Zn2MnPN4 (Fmm2), point defect Ge_P, 1 in 4
functional: PBEsol
remark: doubtful
net spin moment of the cell: 0.099 μB
largest spin moment on one atom: 3.214 μB